Computed values

The band of the Si-O stretch of OH bonded to Si (mixed with the bend of OH bonded to Si; motion of the slab's own bonds; one mode per cell) at the reacting site before the step O-Hf(OMe)3* + H2S → O-Hf(OMe)2(SH)* + MeOH (earlier: Hf(OMe)4 monomer binds at O-H and loses OMe as MeOH) on hydroxylated α-cristobalite SiO2(101) (single silanols, 4.9 OH/nm²) (supercell cross-section 1.6 nm²) was studied in DFT-PBEsol (remark: not checked against measurements; rough, from few k-points), where its in-plane IR intensity per cell (x + y) equals 59 km/mol.

Within rev-vdW-DF2, the band of the scissor of NH2 bonded to Hf and Si (mixed with the scissor of NH2 bonded to Hf; 3 modes per cell) at the reacting site after the step N-HfCl2(NH2)* + NH3 → N-HfCl(NH2)2* + HCl (earlier: HfCl4 binds at N-H and loses Cl as HCl, then NH3 replaces the grafted group's Cl with NH2, releasing HCl) on β-Si3N4(0001) with NH2 and NH coverages of 6.0 and 6.0 nm⁻² (supercell cross-section 1.5 nm²) (remark: not checked against measurements; the product may have lower forms) is found to have a per-cell infrared absorption intensity for light polarized normal to the surface of 18 km/mol.